First-principles data

r²SCAN run on orthorhombic Ni₃(AsO₄)₂ (remark: the magnetic order is undecided) finished: largest atomic magnetic moment = 1.66 Bohr magnetons, Js = 0.17 T, energy by which FM order is favored over the best competing order = -7 meV per magnetic atom